Simulation summary

Hf4 N4 Sc1 (I4/m) by r²SCAN => modulus of rigidity (G) 140 GPa, E 347 GPa
In2 Ni1 Y1 (Cmcm) by r²SCAN+rVV10 => modulus of rigidity (G) 48 GPa, E 124 GPa
Ca1 O3 Pb1 (Pnma) by r²SCAN => modulus of rigidity (G) 58 GPa, E 151 GPa
ZnTeO4 (P2/c) by r²SCAN => modulus of rigidity (G) 67 GPa, E 175 GPa
ZrCoH3 (Cmcm) by r²SCAN => modulus of rigidity (G) 84 GPa, E 212 GPa
anorthite (CaAl₂Si₂O₈) (P-1) by r²SCAN+rVV10 => modulus of rigidity (G) 44 GPa, E 113 GPa; vs measured: shear modulus 39.9 GPa (anorthite, single crystal, 298 K, isotropic average), Young's modulus 99 GPa (Ca-feldspar)
Ir1 O1 Sc3 (Cmcm) by r²SCAN => modulus of rigidity (G) 55 GPa, E 146 GPa
Bi3 La5 (P6₃/mcm) by r²SCAN+rVV10 => modulus of rigidity (G) 28 GPa, E 72 GPa
N2 Y1 Zr1 (R-3m) by r²SCAN+rVV10 => modulus of rigidity (G) 159 GPa, E 385 GPa
Ru2 Si2 Th1 (I4/mmm) by r²SCAN => modulus of rigidity (G) 97 GPa, E 245 GPa
In3AsS2 (Pmn21) by r²SCAN+rVV10 => modulus of rigidity (G) 15 GPa, E 39 GPa
Fe8 Ga1 Hf3 (R3m) by r²SCAN => modulus of rigidity (G) 81 GPa, E 206 GPa
Ba2 Ca1 F14 Rh1 V2 (C2/c) by r²SCAN+U => modulus of rigidity (G) 28 GPa, E 72 GPa
In1 Rh1 Sc2 (P4/mmm) by r²SCAN+rVV10 => modulus of rigidity (G) 39 GPa, E 102 GPa
S1 Sb2 Se2 (R-3m) by r²SCAN+D4 => modulus of rigidity (G) 21 GPa, E 52 GPa
Ag1 Ge2 Te3 (Immm) by r²SCAN+rVV10 => modulus of rigidity (G) 27 GPa, E 71 GPa
As1 N3 Sn1 (P2₁) by r²SCAN => modulus of rigidity (G) 47 GPa, E 114 GPa
hexagonal GeSb₄Te₇ by r²SCAN+D4 => modulus of rigidity (G) 21 GPa, E 52 GPa
Fe4 Ge1 Ni15 (P4/mmm) by r²SCAN => modulus of rigidity (G) 103 GPa, E 265 GPa
Ge1 Sn1 Zr1 (Cmcm) by r²SCAN => modulus of rigidity (G) 59 GPa, E 149 GPa
Pd7Ag (Fm-3m) by r²SCAN => modulus of rigidity (G) 54 GPa, E 147 GPa
Cu2 Hg1 S3 Si1 Te1 (Cm) by r²SCAN+rVV10 => modulus of rigidity (G) 26 GPa, E 70 GPa
Sr3MoO6 (R-3) by r²SCAN => modulus of rigidity (G) 38 GPa, E 101 GPa
PdSO4 (P42/m) by r²SCAN => modulus of rigidity (G) 16 GPa, E 41 GPa